Compound  Space group  Theory  Result
CaPtCu$_4$  P$\bar{6}$m2  PBEsol  (ρλ)_ab 15.75 10⁻¹⁶ Ω m²; out-of-plane (c-axis) ρλ product 13.07 10⁻¹⁶ Ω m²; Voigt-Reuss-Hill Poisson ratio ν$_{VRH}$ 0.312; aggregate compressional wave velocity V$_P$ 4.660 km/s; transverse elastic wave velocity in the polycrystal 2.437 km/s; Debye temperature from elastic constants 328.4 K
BaPbHf$_2$O$_6$  Imm2  HSE06  calculated smallest direct gap 5.124 eV